Computed values

r²SCAN gives a (010) thin film of Sn₂GeSi (around 8 Å in thickness, indices relative to the ordered structure's axes, outermost Ge exchanged for As) a work function Φ of 4.38 eV.
r²SCAN+rVV10 predicts that O3-type sodium chromium disulfide (112̄0) (slab thickness = 3.5 Å) has a total magnetic moment per atom of 0.75 μ_B/atom.
LDA predicts that VTi₅N₆ (100) (C2/m, monoclinic) (slab thickness = 18.8 Å) has a DOS near EF (about ±0.2 eV) of 0.477 states/eV per atom.
MACE-MPA-0 (machine-learned potential) gives the neutral Mo vacancy (next to 6 Te) in Mo₂SeTe₃ (P3m1, trigonal) (relative to the pure elements, supercell of 24 atoms) (remark: doubtful: it includes the strain energy of another functional's geometry) a formation enthalpy of 2.10 eV.